Computed values

Al3Fe2 (space group #164), cell parameters taken from Fe2Ga3
functional: r2SCAN
electronic density of states near the Fermi level (within about 0.2 eV): 0.411 states/eV per atom
spin polarization near the Fermi level: -42.88 %
maximum site-projected spin moment: 2.350 μB

MoZr2Ge6 (space group #21)
functional: HSE06
electronic density of states near the Fermi level (within about 0.2 eV): 0.215 states/eV per atom

Mn2PdFeN (space group #123)
functional: MS-PBEl
electronic density of states near the Fermi level (within about 0.2 eV): 0.299 states/eV per atom
spin polarization near the Fermi level: -34.34 %
maximum site-projected spin moment: 3.607 μB

Hf4Si2CN (space group #164)
functional: LDA
electronic density of states near the Fermi level (within about 0.2 eV): 0.317 states/eV per atom

ordered Hf0.25Ti0.75Si0.5Ge0.5 (space group #6)
functional: LDA
electronic density of states near the Fermi level (within about 0.2 eV): 0.319 states/eV per atom

Rh2NbMg (space group #225), cell parameters taken from MgNbFe2
functional: HSE06
electronic density of states near the Fermi level (within about 0.2 eV): 0.645 states/eV per atom
average Fermi velocity: 3.512 10⁵ m/s
second-order elastic constant C11: 102.6 GPa
second-order elastic constant C12: 170.7 GPa
second-order elastic constant C44: 56.85 GPa

Ga5CoU (space group #123), [001] axis strained uniaxially by +3%
functional: PBEsol+SOC
electronic density of states near the Fermi level (within about 0.2 eV): 0.902 states/eV per atom
E(ε) − E(0): 8.006 meV/atom
σ (uniaxial, tension positive): 4.949 GPa

Ag3Nb4 (space group #191), cell parameters taken from Nb4Cu3
functional: r2SCAN
electronic density of states near the Fermi level (within about 0.2 eV): 0.817 states/eV per atom
Hill shear modulus: 93.54 GPa
Young's modulus (Voigt–Reuss–Hill average): 255.4 GPa
second-order elastic constant C11: 479.7 GPa
second-order elastic constant C12: 302.3 GPa
second-order elastic constant C13: 195.5 GPa

Al5RhZr (space group #123), -1.6% equibiaxial strain in (100)
functional: HSE06
electronic density of states near the Fermi level (within about 0.2 eV): 0.231 states/eV per atom

ReV2S6 (space group #8), uniaxial [010] strain of +1.5%, laterally clamped
functional: r2SCAN+D3(BJ)
electronic density of states near the Fermi level (within about 0.2 eV): 0.408 states/eV per atom
E(ε) − E(0): 2.513 meV/atom
σ (uniaxial, tension positive): 3.170 GPa

Sn4AuNi2 (space group #166), under an applied pressure of 4 GPa
functional: PBEsol
electronic density of states near the Fermi level (within about 0.2 eV): 0.345 states/eV per atom

Pd5TlSb (space group P4/mmm)
functional: r2SCAN
electronic density of states near the Fermi level (within about 0.2 eV): 0.186 states/eV per atom

In2PSb (space group P-4m2), at 1.5 GPa
functional: optB88-vdW
remark: doubtful
electronic density of states near the Fermi level (within about 0.2 eV): 0.395 states/eV per atom

Ru4Ag3 (space group #166), +1% equibiaxial strain in (0001)
functional: r2SCAN
electronic density of states near the Fermi level (within about 0.2 eV): 0.952 states/eV per atom
E(ε) − E(0): 3.808 meV/atom
mean biaxial stress (tension positive): 4.260 GPa

CuSbS (space group #31), cell parameters taken from CuSbSe
functional: HSE06
electronic density of states near the Fermi level (within about 0.2 eV): 0.261 states/eV per atom

Co4TaSc3 (space group #123), +1% equibiaxial strain in (001)
functional: r2SCAN
electronic density of states near the Fermi level (within about 0.2 eV): 0.895 states/eV per atom
E(ε) − E(0): 1.952 meV/atom
mean biaxial stress (tension positive): 2.237 GPa

IrRhSrGe2 (space group #119), +1.5% equibiaxial strain in (110)
functional: WC
electronic density of states near the Fermi level (within about 0.2 eV): 0.279 states/eV per atom

Au2Yb (space group #191)
functional: LDA
electronic density of states near the Fermi level (within about 0.2 eV): 1.630 states/eV per atom
average Fermi velocity: 1.733 10⁵ m/s

Al3Zn2NiY3 (space group #189), [0001] axis strained uniaxially by +2%
functional: vdW-DF3-opt1
electronic density of states near the Fermi level (within about 0.2 eV): 0.732 states/eV per atom
σ (uniaxial, tension positive): 0.474 GPa

InSc2Se (space group #166), [11-20] axis strained uniaxially by +3%
functional: PBEsol
electronic density of states near the Fermi level (within about 0.2 eV): 0.559 states/eV per atom
average Fermi velocity: 3.775 10⁵ m/s
E(ε) − E(0): 4.014 meV/atom
σ (uniaxial, tension positive): 1.930 GPa

Al3CuCo2 (space group #123), -0.75% equibiaxial strain in (100)
functional: HSE06
electronic density of states near the Fermi level (within about 0.2 eV): 0.258 states/eV per atom
E(ε) − E(0): 1.174 meV/atom
mean biaxial stress (tension positive): -2.127 GPa

Er2CuO4 (space group I4/mmm)
functional: r2SCAN
electronic density of states near the Fermi level (within about 0.2 eV): 0.099 states/eV per atom
spin polarization near the Fermi level: 6.22 %
maximum site-projected spin moment: 2.904 μB

Y3Sb2Se (space group Immm)
functional: r2SCAN
electronic density of states near the Fermi level (within about 0.2 eV): 0.286 states/eV per atom
Hill shear modulus: 43.25 GPa
Young's modulus (Voigt–Reuss–Hill average): 107.2 GPa
VRH Poisson's ratio: 0.240
longitudinal wave speed cL in a polycrystal: 4.654 km/s
polycrystalline shear wave velocity: 2.723 km/s

WNb (space group Cmme)
functional: SCAN
electronic density of states near the Fermi level (within about 0.2 eV): 0.608 states/eV per atom
average Fermi velocity: 6.345 10⁵ m/s